According to r²SCAN ΔSCF on HSE06 geometries, an O atom (bonded to 2 Al at 1.73 to 1.76 Å with an angle of 115°; 3.3 Å from the defect's centre; 4.7 Å into the amorphous Al2O3 from the interface) at an O vacancy (charge 0; 5.2 Å into the amorphous Al2O3 from the interface) in a stack of a-ZrO2/a-Al2O3 stack (remark: atoms' shifts narrowly missed their lab check; one small model of the interface) has a core-level O 1s binding-energy shift (relative to the same atom without the defect) of -0.05 eV. At the HSE06 on r²SCAN+rVV10 geometries level, Y/Ta-codoped ZrO2 in the antipolar Pbca phase, 6.25 cation% Y and 6.25 cation% Ta (clamped to the polar phase's (001) plane at -2% biaxial strain, in its own lowest orientation, one quasi-random Zr28Y2Ta2O64 cell) (remark: not checked against measurements) shows a highest filled level relative to the polar Pca21 film's (aligned at the anions) of -0.14 eV and a lowest empty level relative to the polar Pca21 film's (aligned at the anions) of -0.22 eV. At the r²SCAN+rVV10 level, a C dangling bond (backed by three Si) near the interface of SiO2 on 4H-SiC(11-20) (0.8 Å into the 4H-SiC from interface 2, total charge 0, reaction: C• + H2 → C-H + H) (remark: one path at one site in one model; the same calculation in HSE06 missed its lab check) shows an energy of the initial state relative to the neutral dangling bond alone and H2 in the gas of -0.05 eV, an energy of the transition state relative to the neutral dangling bond alone and H2 in the gas of 0.83 eV, an energy of the final state relative to the neutral dangling bond alone and H2 in the gas of 0.24 eV and a reaction energy from separated reactants to separated products of 0.37 eV. At the PBEsol + Boltzmann transport level, Ni2 Sc1 Si2 (I4/mmm) (remark: the same calculation in r2SCAN missed its lab check) shows a phonon-limited resistivity at 295 K (along a) of 19.7 μΩ cm, a phonon-limited resistivity at 295 K (along c) of 10.5 μΩ cm and a phonon-limited resistivity at 295 K (averaged over directions) of 15.3 μΩ cm. According to PBE0-D3(BJ)//ωB97X-D3(BJ), cleavage of the GeH(OH)–H bond in gas-phase GeH2(OH) (remark: not checked against measurements) has a bond dissociation energy at 0 K of 1.81 eV. According to PBEsol ΔSCF on r²SCAN+rVV10 geometries, a surface Ru atom (bonded to H, 6 Al and 4 Ru; level with the adsorbate-free surface's top heavy atom; one of 2 alike) beside intact adsorbed HNEt2 on pristine RuAl(110) (coverage 1.00 per nm²) (remark: its lab check passed, but had no case like this) has a core-level Ru 3d5/2 binding-energy shift (relative to the substrate's own line) of -0.10 eV. According to r²SCAN+rVV10, a free-standing (001) film of 6 cation layers cut from polar orthorhombic (Pca21) HfO2 (polar axis c, bare, faces named by its polarization as cut) (remark: not checked against measurements; the film left that phase as it relaxed, and what it became depends on the search) has a mean bond length of O bound to 2 cations (at the polarization's positive face) of 2.03 Å, a mean Bader charge of O bound to 2 cations (at the polarization's positive face) of -1.28 e, a mean bond length of O bound to 3 cations (at the polarization's positive face) of 2.04 Å, a mean Bader charge of O bound to 3 cations (at the polarization's positive face) of -1.27 e, a mean bond length of O bound to 4 cations (at the polarization's positive face) of 2.23 Å and a mean Bader charge of O bound to 4 cations (at the polarization's positive face) of -1.36 e. At the DFT (r2SCAN) level, an O atom (bonded to 1 In and 3 Zn; 3.09 Å from the defect) at interstitial H (charge -1; as H on metal; nearest metals Zn at 1.6 Å, Zn at 1.9 Å, In at 2.9 Å, Zn at 3.0 Å and Zn at 3.0 Å) in amorphous indium zinc oxide with an atomic In:Zn ratio of 1:3 (remark: such values missed their lab check; a learned potential made the glass; usually not the lowest form at this charge) shows a quadrupole coupling C_Q of ¹⁷O of 3.35 MHz and a field-gradient asymmetry η of 0.76. At the r²SCAN-D4//ωB97X-D3(BJ) level, gaseous CH2OH (name: hydroxymethyl radical) (remark: not checked against measurements; the ion is at best metastable) shows an anion vertical detachment energy of 0.40 eV. According to HSE06 on r²SCAN+rVV10 geometries, the nonpolar orthorhombic Pbcn polymorph of HfO2 at an Al cation fraction of 6.25% and a compensating O-vacancy site fraction of 1.56% (clamped to the polar phase's (001) plane at 0% biaxial strain, in its own lowest orientation, one quasi-random Hf30Al2O63 cell) (remark: not checked against measurements) has a highest filled level relative to the polar Pca21 film's (aligned at the anions) of -0.20 eV and a lowest empty level relative to the polar Pca21 film's (aligned at the anions) of -0.07 eV. At the rev-vdW-DF2 level, the reaction Ir(acac)(CO)2(g) + 9/2 O2(g) → Ir(s) + 6 CO2(g) + CO(g) + 7/2 H2(g) (acac: acetylacetonate) (remark: this method missed its lab check, putting depositions too far uphill) shows an electronic reaction energy of -16.91 eV, a reaction free energy with each gas at 1 bar (200 °C) of -20.35 eV, a reaction free energy with each gas at 1 bar (300 °C) of -20.94 eV and a reaction free energy with each gas at 1 bar (400 °C) of -21.53 eV. At the r²SCAN+rVV10 level, the reaction [C5H7O2]* + WF6 → F* + [C5H7O2]WF5 at a full inhibitor layer of acetylacetone (enol) (bound by Hacac + NH2* → C5H7O2* + NH3; 3.4 per nm²) on a-Si3N4 slab terminated by NH2 (4.3 nm⁻²) and NH (4.3 nm⁻²) (1.16 nm² cell) (remark: an unconfirmed saddle; one patch of a glass that a learned potential made; the slab has a lower form) shows a Bader charge of the reacting Si atom at the transition state of 3.12 e, a Bader charge of the reacting O atom at the transition state of -1.21 e, a Bader charge of the reacting W atom at the transition state of 3.29 e and a Bader charge of the reacting F atom at the transition state of -0.69 e. At the r²SCAN with semicore states level, an O atom (bonded to 2 In and 1 Ga at 1.93 to 2.14 Å) in amorphous indium gallium oxide with an atomic In:Ga ratio of 3:1 (defect-free, quenched sample 4) (remark: such values missed their lab check; a learned potential made the glass) shows a quadrupole coupling C_Q of ¹⁷O of 5.80 MHz. According to HISS, V_O near an interface of HfO2/SiO2/Si(001) (0.1 Å into the amorphous HfO2 from interface 2, the first interface of SiO2 with HfO2, total charge +1, reaction: H in the O vacancy → the vacancy + H on a nearby anion) (remark: one path at one site in one model; the products have a lower arrangement; not checked against measurements) has a reverse barrier of 0.61 eV and a reaction energy (final less initial state) of 1.47 eV. According to r²SCAN + defect scattering theory, Rh on Al's site in Al3Sc (Pm-3m) (remark: not checked against measurements) has a residual resistivity in the dilute limit of 20.1 μΩ cm per at.%. At the DFT (r2SCAN) level, an O atom (bonded to 3 In; to 3 In and 1 Zn without the defect; 2.38 Å from the defect) at interstitial H (charge -1; as a hydroxyl; nearest metals Zn at 2.5 Å, Zn at 2.5 Å, Zn at 2.6 Å, Zn at 2.6 Å and In at 2.7 Å) in amorphous indium zinc oxide with an atomic In:Zn ratio of 1:2 (remark: such values missed their lab check; a learned potential made the glass; it may ionize in a larger cell; metals trap two of the electrons, and in HSE06 such forms are almost never as stable as charge +1) shows a quadrupole coupling C_Q of ¹⁷O of 3.23 MHz and a field-gradient asymmetry η of 0.29.